When Sb incorporated on the Ir sublattice (SbIr) in pyrochlore iridate Ir₂O₇Y₂ (1 in 8) is calculated with r²SCAN+SOC, the energy of substitution is -2.18 eV. When Ga incorporated on the Sn sublattice (GaSn) (next to 6 Ag and 6 Sn) in Ag₇Au₂Sn₃ (Amm2) (1 in 9) is calculated with TM (remark: doubtful: it includes the strain energy of another functional's geometry), the energy of substitution is -0.30 eV. We ran PET-OMat-S (machine-learned potential) on Sb incorporated on the Te sublattice (SbTe) in Cd₂HgSe₂Te (P3m1) (1 in 4) and found that its energy of substitution is 0.96 eV. When Zr substituting for Ti in Ti2GaN (P63/mmc) (1 in 16) is calculated with PET-OMat-S (machine-learned potential), the energy of substitution is 0.37 eV.